With TASK, we obtain for a germanium vacancy (V_Ge) in the vicinity of the Ge(001)-GeO₂ interface (0.9 Å into the Ge from interface 1, at a site bonded to 2 Ge + 2 O) (remark: one site in one model; shallow levels aren't counted; the defect moves or rebonds away from this site; includes a wider rearrangement of the stack) a stable charge with the Fermi level at the VBM of Ge of 0.00 e and a stable charge with the Fermi level at the CBM of Ge of -2 e.